First-principles data

1. GaN with a Si0.7Sr0.3O1.7 overlayer: dielectric-dependent PBE0 (remark: a learned potential made the glass) calculated insulator gap 7.923 eV
2. GaN with an Al0.6La0.4O0.91N0.39 overlayer: dielectric-dependent PBE0 (remark: a learned potential made the glass) calculated insulator gap 4.377 eV
3. Si3Ge with a Si0.6Ba0.4O1.6 overlayer: dielectric-dependent PBE0 (remark: a learned potential made the glass; this method failed its lab check) calculated insulator gap 7.304 eV
4. GaN with a B0.9Nb0.1O1.6 overlayer: dielectric-dependent PBE0 (remark: a learned potential made the glass) calculated insulator gap 7.964 eV
5. GaN with a La0.7Ta0.3O1.8 overlayer: dielectric-dependent PBE0 (remark: a learned potential made the glass) calculated insulator gap 5.670 eV
6. amorphous Ti0.9Mg0.1O1.9 on GaN: dielectric-dependent PBE0 (remark: a learned potential made the glass) calculated insulator gap 4.650 eV
7. 4H-SiC with an Al0.5Si0.5N1.17 overlayer: dielectric-dependent PBE0 (remark: a learned potential made the glass) calculated insulator gap 4.263 eV
8. amorphous Sn0.8Al0.2O1.9 on Si3Ge: dielectric-dependent PBE0 (remark: a learned potential made the glass; this method failed its lab check) calculated insulator gap 3.453 eV
9. amorphous Hf0.6Mg0.4O1.6 on GaN: dielectric-dependent PBE0 (remark: a learned potential made the glass) calculated insulator gap 6.239 eV
10. AlGaAs2 with a SrTiO3 overlayer: dielectric-dependent PBE0 (remark: a learned potential made the glass; this method failed its lab check) calculated insulator gap 5.748 eV
11. Si with a Zr0.9Zn0.1O1.38N0.35 overlayer: dielectric-dependent PBE0 (remark: a learned potential made the glass; this method failed its lab check) calculated insulator gap 4.169 eV
12. Si3Ge with an AlTaO4 overlayer: dielectric-dependent PBE0 (remark: a learned potential made the glass; this method failed its lab check) calculated insulator gap 6.361 eV